First-principles data

According to r²SCAN-D4/SMD//B3LYP-D4, OH⁻-mediated In–P bond scission in the InP model cluster InCl2(H2O)-PH2 in water (1 M etchant, +3 explicit H2O, hydrolytic cleavage) (remark: this method missed its lab check; the change with temperature is unreliable; the metal has fewer neighbors than in many solids, so may react far more easily than its film; the metal may hold too few waters; ωB97M-V's barriers on metals are below measured ones) has a log10 of the reaction rate per bond in 1/s from the Eyring equation at 80 °C with 1 M etchant of 0.5.
At the LC-ωPBE-D3(BJ)/SMD//B3LYP-D4 level, Si–Si bond rupture in aqueous medium with HF2⁻ as the etching species (silicon represented by the cluster SiH2F–SiH3) (3 additional explicit water molecules, 1 M etchant, associative mechanism) (remark: this method missed its lab check; the change with temperature is unreliable) shows a log10 of the reaction rate per bond in 1/s from the Eyring equation at 80 °C with 1 M etchant of -1.1.
At the PBE0-D3(BJ)/SMD//B3LYP-D4 level, the aqueous cleavage of the Si-N bond of SiF3-NHSi(OH)3 (a cluster model of silicon nitride) by OH⁻ (3 further explicit waters, etchant at 1 mol/L, associative path) (remark: this method missed its lab check; the change with temperature is unreliable; ωB97M-V's Si-N barriers are far below those from measured etch rates) shows a log10 of the reaction rate per bond in 1/s from the Eyring equation at 80 °C with 1 M etchant of 3.5.
At the PBE0-D3(BJ)/SMD//B3LYP-D4 level, HF-mediated Si–N bond breaking with H3O⁺ participation in the SiF3-NHSi(OH)3 cluster model of SiN_x in aqueous media (extra explicit H2O: 3, etchant: 1 mol/L, preassociated, mechanism: associative) (remark: this method missed its lab check; the change with temperature is unreliable; ωB97M-V's Si-N barriers are far below those from measured etch rates) shows a log₁₀(k_TST/s⁻¹) per bond (80 °C, [preassociated etchant] = 1 M) of 5.4.
At the LC-ωPBE-D3(BJ)/SMD//B3LYP-D4 level, the aqueous cleavage of the Si-O bond of Si(OH)3-OSiH3 (a cluster model of SiO2) by OH⁻ (2 further explicit waters, etchant at 1 mol/L, associative path) (remark: this method missed its lab check; the change with temperature is unreliable) shows a log10 of the reaction rate per bond in 1/s from the Eyring equation at 80 °C with 1 M etchant of 4.8.
At the ωB97M-V/C-PCM//B3LYP-D4 level, the splitting of Ge(OH)3-OH at its Ge-O bond by HF2⁻ dissolved in water (3 additional explicit water molecules, 1 M etchant, associative mechanism) (remark: this method missed its lab check; the change with temperature is unreliable) shows a log10 of the reaction rate per bond in 1/s from the Eyring equation at 80 °C with 1 M etchant of 8.9.
According to PBE0-D3(BJ)/SMD//B3LYP-D4, H2F3⁻-mediated Si–O bond scission in the SiO2 model cluster Si(OH)F2-OSiH3 in water (3 additional explicit water molecules, 1 M etchant, associative mechanism) (remark: this method missed its lab check; the change with temperature is unreliable) has a log10 of the reaction rate per bond in 1/s from the Eyring equation at 80 °C with 1 M etchant of 6.9.
According to r²SCAN-D4/SMD//B3LYP-D4, the aqueous reaction Si(NH2)F2-NHSiH3 + OH⁻ (Si–N scission, SiN_x cluster model) (3 additional explicit water molecules, 1 M etchant, associative mechanism) (remark: this method missed its lab check; the change with temperature is unreliable; ωB97M-V's Si-N barriers are far below those from measured etch rates) has a log10 of the reaction rate per bond in 1/s from the Eyring equation at 80 °C with 1 M etchant of 5.4.
According to ωB97M-V/C-PCM//B3LYP-D4, Si-Si bond cleavage by aqueous OH⁻ in the Si(OSiH3)(SiH3)2-SiH3 cluster model of silicon beneath its native oxide (3 additional explicit water molecules, 1 M etchant, associative mechanism) (remark: this method missed its lab check; the change with temperature is unreliable; rough, as its top isn't a saddle) has a log10 of the reaction rate per bond in 1/s from the Eyring equation at 80 °C with 1 M etchant of 5.3.
At the LC-ωPBE-D3(BJ)/SMD//B3LYP-D4 level, the aqueous oxidation of the Si-Si bond of SiH(GeH3)2-SiH3 (a cluster model of SiGe) by peracetic acid (extra explicit H2O: 3, etchant: 1 mol/L, mechanism: one-step oxidation) (remark: this method missed its lab check; the change with temperature is unreliable) shows a log10 of the reaction rate per bond in 1/s from the Eyring equation at 80 °C with 1 M etchant of -8.2.
At the PBE0-D3(BJ)/SMD//B3LYP-D4 level, the Si etch reaction in which OH⁻(aq) accompanied by N(CH3)4⁺(aq) cleaves the Si-Si bond of the model cluster Si(SiH3)2(OH)-SiH3 (extra explicit H2O: 3, etchant: 1 mol/L, preassociated, mechanism: associative) (remark: this method missed its lab check; the change with temperature is unreliable) shows a log₁₀(k_TST/s⁻¹) per bond (80 °C, [preassociated etchant] = 1 M) of 4.4.
At the LC-ωPBE-D3(BJ)/SMD//B3LYP-D4 level, the aqueous cleavage of the Si-N bond of Si(NH2)3-NHSiH3 (a cluster model of silicon nitride) by HO2⁻ (keeping its O-O bond) (3 additional explicit water molecules, 1 M etchant, associative mechanism) (remark: this method missed its lab check; the change with temperature is unreliable; ωB97M-V's Si-N barriers are far below those from measured etch rates) shows a log10 of the reaction rate per bond in 1/s from the Eyring equation at 80 °C with 1 M etchant of 2.1.
According to r²SCAN-D4/SMD//B3LYP-D4, Si–Si bond rupture in aqueous medium with F⁻ as the etching species (silicon represented by the cluster SiH2(OH)–SiH2SiH3) (3 additional explicit water molecules, 1 M etchant, associative mechanism) (remark: this method missed its lab check; the change with temperature is unreliable) has a log10 of the reaction rate per bond in 1/s from the Eyring equation at 80 °C with 1 M etchant of 4.5.
At the ωB97M-V/C-PCM//B3LYP-D4 level, native-oxide Si-H bond rupture by H3PO4 in aqueous media (Si(OSiH3)3-H cluster model of the oxide on silicon) (3 additional explicit water molecules, 1 M etchant, associative mechanism) (remark: this method missed its lab check; the change with temperature is unreliable) shows a log10 of the reaction rate per bond in 1/s from the Eyring equation at 80 °C with 1 M etchant of -6.2 and a log10 of the reaction rate per bond in 1/s from the Eyring equation at 160 °C with 1 M etchant of -4.9.
At the LC-ωPBE-D3(BJ)/SMD//B3LYP-D4 level, Si-O bond breaking (Hf silicate cluster: Si(OH)3-OHf(OH)3, etchant: HF, solvent: water) (3 additional explicit water molecules, 1 M etchant, associative mechanism) (remark: this method missed its lab check; the change with temperature is unreliable; the metal has fewer neighbors than in many solids, so may react far more easily than its film; the metal may hold too few waters; forms with a further bridge, which can be much lower, were left out) shows a log10 of the reaction rate per bond in 1/s from the Eyring equation at 80 °C with 1 M etchant of 3.5.
At the PBE0-D3(BJ)/SMD//B3LYP-D4 level, HO2⁻-mediated Si–H bond oxidation of the SiGe model cluster Si(GeH3)2(OH)–H in aqueous solution (stepwise oxidative pathway, 1 M etchant, 3 added explicit waters) (remark: this method missed its lab check; the change with temperature is unreliable) shows a log10 of the reaction rate per bond in 1/s from the Eyring equation at 80 °C with 1 M etchant of 4.3.